First-principles data

The (100) surface of RuAuGe2 (Pmn21) (3.7 Å film) was studied in PW91 (remark: doubtful: it includes the strain energy of another functional's geometry), where its surface energy equals 0.83 J/m2.

Within PBE, an AsGa3PSb(11-20) slab (P3m1, No. 156) (thickness t = 6.2 Å) is found to have an electron affinity (EA) of 4.64 eV.

Co2IrRh (Pmm2, No. 25) was studied in r2SCAN (remark: doubtful: it includes the strain energy of another functional's geometry), where its mixing energy relative to Co3Ir and Rh3Ir in the Pmm2 structure equals -27.50 meV atom⁻¹.

Within PBE+D3(BJ), a freestanding sheet of 1T-PtSe2 (P-3m1, No. 164) (thickness of 2 layers) is found to have a cleaving energy of 0.70 J/m2.

Within PBE, Fe3Ni20B6 (Fm-3m) (remark: doubtful: the average over energy may be far from the value at the Fermi level itself, and can even change the other way) is found to have an electronic density of states near the Fermi level (within about 0.4 eV) of 0.804 states/eV per atom and a DOS spin polarization near E_F of -27.27 %.

Within LDA, the (100) surface of ZrCuSiAs (P4/nmm) (3.7 Å film) is found to have a vacuum work function of 4.79 eV.

Se6Sn2Ti (R-3, No. 148) was studied in PBE+D3(BJ), where its heat of formation equals -0.54 eV/atom.

AsBrV (P3m1, No. 156) was studied in r2SCAN, where its magnetic moment equals 0.36 Bohr magnetons per atom.